Computed values

1. OsBe15Sn16As32 [P-4]: r2SCAN bulk modulus 68 GPa
2. rock-salt CaO [Fm-3m]: r²SCAN (on a learned potential's structures, which DFT didn't relax again where its forces were small, with any size correction from that potential's own relaxations) migration barrier for interstitial Cu along the easiest path 0.124 eV
3. hexagonal GaBaGe (10-14) [P63/mmc, No. 194]: r2SCAN adsorption energy of whole H2O in r2SCAN -0.79 eV
4. monoclinic In2CuSe3Br [Cm, No. 8]: HSE06 calculated least direct gap 1.23 eV, calculated band gap with spin-orbit coupling 1.18 eV
5. monoclinic PtMnSb6 [C2/m, No. 12]: r2SCAN volume 27 Å³/atom
6. tetragonal Co2PrGe2 (103) [I4/mmm, No. 139]: r2SCAN surface energy 1.2 J/m2
7. Ti7TaC8 [Fm-3m], dilute S solute: r2SCAN heat of solution of S on C's site -1.46 eV, heat of solution of S on C's site at saturation 1.31 eV, change of volume by one atom of S on C's site 9.2 Å³
8. triclinic Al8CoBe8Si7N24 [P1, No. 1]: r2SCAN calculated band gap 0.8 eV
9. tetragonal In3HfMg2 [P4/mmm, No. 123]: r2SCAN shear modulus 22 GPa, Young's modulus 60 GPa
10. orthorhombic Ga2Ca5As6 [Pbam, No. 55]: r²SCAN+rVV10 shear modulus 39 GPa, Young's modulus 95 GPa
11. triclinic V5Mg8O16 [P1, No. 1]: r²SCAN+U bulk modulus 166 GPa
12. monoclinic Cu2GeSeS2 [Cc, No. 9]: r²SCAN+rVV10 calculated band gap 0.3 eV
13. monoclinic AlNi2CoSi5 (310) [C2/c, No. 15], no spin: r2SCAN surface energy 1.6 J/m2
14. rhombohedral K6OI4 [R-3c, No. 167]: r2SCAN volume 39 Å³/atom
15. triclinic ZnSb4N6H18S7 [P-1, No. 2]: G0W0@r²SCAN calculated band gap by G0W0 2.92 eV
16. monoclinic Ca4SrO5 [C2/m, No. 12]: HSE06 net magnetic moment 0.0 μB/atom
17. rhombohedral Sb [R-3m, No. 166]: r²SCAN+rVV10 density 6.60 g/cm³, cohesive energy 2.80 eV/atom, states at Fermi level 0.074 per eV per atom; vs measured: density = 6.684 g/cm³ (hexagonal, 298 K), cohesive energy = 2.75 eV per atom (rhombohedral)
18. tetragonal Bi4Au2Ba (211) [P42/mnm, No. 136]: r²SCAN+rVV10 (remark: perhaps lowered by a distortion) surface energy 0.5 J/m2
19. tetragonal AlInAg2Se4 (312) [I-4, No. 82]: r2SCAN (remark: perhaps lowered by a distortion) surface energy 0.5 J/m2
20. AgGeAsSe [R3m]: r²SCAN+rVV10 shear modulus 20 GPa, Young's modulus 54 GPa
21. θ-CuAl2 [I4/mcm]: r2SCAN elongation of the equilibrium shape 1, flatness of the equilibrium shape 1, share of the equilibrium shape on its main form of face 30 %, mean surface energy of the equilibrium shape 1.237 J/m², formation energy of a 5 nm particle -0.021 eV per atom, sphericity of the equilibrium shape 0.97
22. orthorhombic Ga2Ta4C (110) [Pbam, No. 55]: r2SCAN surface energy 2.3 J/m2
23. rhombohedral ZnC2S2O6F6 [R-3, No. 148]: r²SCAN+rVV10 volume 12 Å³/atom
24. orthorhombic Ir2MgY2 [Immm, No. 71]: r2SCAN density 9.33 g/cm³, energy above competing phases -27 meV/atom, cohesive energy 5.64 eV/atom, states at Fermi level 0.46 per eV per atom